Computed values

Sb-doped InGaZnO4 (R3m, 11.1% of Zn sites substituted, 1.4×10²¹ cm⁻³), layered Ga/Zn ordering, periodically repeated neutral impurities of Cs symmetry, r2SCAN lattice of the pure host crystal, spin-orbit coupling not included / TASK on r2SCAN geometries (remark: not checked against measurements; another form is close in energy, and other methods may prefer it) / calculated mean energy of the Sb s level in the gap (above the valence band edge): 1.45 eV / calculated bottom of the Sb s level in the gap (above the valence band edge): 1.19 eV / calculated top of the Sb s level in the gap (above the valence band edge): 1.52 eV / filling of the Sb s level in the gap: 100 % / share on Sb of the Sb s level in the gap: 30 %